Computed values

[r²SCAN] Ti4AsN2 (Cmcm): width of the hyperbolic frequency range = 0.00 eV, mean imaginary dielectric constant ε₂ due to interband transitions at wavelengths of 800 to 2500 nm = 45
[r²SCAN] tetragonal Ba2Rh3PdSb4 (P-4m2, no. 115): width of the hyperbolic frequency range = 0.00 eV, mean imaginary dielectric constant ε₂ due to interband transitions at wavelengths of 800 to 2500 nm = 32
[r²SCAN] La2Ni2Zn (P4/mbm): width of the hyperbolic frequency range = 0.00 eV, mean imaginary dielectric constant ε₂ due to interband transitions at wavelengths of 800 to 2500 nm = 47
[r²SCAN] LaZn3Ge2 (C2/m): width of the hyperbolic frequency range = 0.00 eV, mean imaginary dielectric constant ε₂ due to interband transitions at wavelengths of 800 to 2500 nm = 43
[r²SCAN] tetragonal LaAu2Ga2 (I4/mmm, no. 139): width of the hyperbolic frequency range = 0.00 eV, mean imaginary dielectric constant ε₂ due to interband transitions at wavelengths of 800 to 2500 nm = 28
[r²SCAN] orthorhombic Zr2NiSi (Amm2, no. 38): width of the hyperbolic frequency range = 0.00 eV, mean imaginary dielectric constant ε₂ due to interband transitions at wavelengths of 800 to 2500 nm = 35
[r²SCAN] tetragonal Ni2RhSb (I-4m2, no. 119): width of the hyperbolic frequency range = 0.00 eV, mean imaginary dielectric constant ε₂ due to interband transitions at wavelengths of 800 to 2500 nm = 36
[r²SCAN] rhombohedral BaPtZn2 (R-3m, no. 166): width of the hyperbolic frequency range = 0.00 eV, mean imaginary dielectric constant ε₂ due to interband transitions at wavelengths of 800 to 2500 nm = 26